| crystal | system | theory | remark | magnitude of the ²H NQCC C_Q, 6-site average for O–H groups bound through O to 2 In and 1 Ga [MHz] | magnitude of the ²H NQCC C_Q, 4-site average for O–H groups bound through O to 2 In and 1 Zn [MHz] | size of the quadrupole coupling C_Q of ²H (mean over the 3 sites where its O is bonded to 3 In) [MHz] | magnitude of the ²H NQCC C_Q, 8-site average for O–H groups bound through O to 1 In and 1 Ga [MHz] | size of the quadrupole coupling C_Q of ²H (mean over the 8 sites where its O is bonded to 1 In, 1 Ga and 1 Zn) [MHz] | magnitude of the ²H NQCC C_Q, 4-site average for O–H groups bound through O to 1 In and 1 Zn [MHz] |
|---|---|---|---|---|---|---|---|---|---|
| non-crystalline InGaZnO₄ | hydroxyl's H at interstitial H (charge +1) | LAK on r2SCAN geometries | such values missed their lab check, which had only other elements; a learned potential made the glass; some sites aren't minima in HSE06; some sites include a lasting rearrangement of the glass | 0.253 | 0.210 | 0.262 | 0.190 | 0.249 | 0.257 |